GdPtIn4 in Pmma | PBE+U | net spin moment 1.22 Bohr magnetons per atom
MoSTe, sheet, on the lattice of HfSTe | hybrid DFT (HSE06) | net spin moment 0.70 Bohr magnetons per atom
CoMnNi3Pd3 in P-4m2, no. 115 | r²SCAN+rVV10 | net spin moment 1.14 Bohr magnetons per atom
Ni2In-type GeMnNi, under biaxial strain of -3% in the (0001) plane, other dimensions fixed | DFT (PBE) | net spin moment 0.87 Bohr magnetons per atom
CNb6Ni6 in Fd-3m, no. 227 | DFT (PBE) | net spin moment 0.00 Bohr magnetons per atom
RuCoPtNi in Pmmm | DFT (r2SCAN) | net spin moment 1.29 Bohr magnetons per atom
CoO4Os in C2/m, no. 12 | PBE+U | net spin moment 0.44 Bohr magnetons per atom
Hf2KO6Ti in Fm-3m, no. 225 | DFT (r2SCAN) | net spin moment 0.10 Bohr magnetons per atom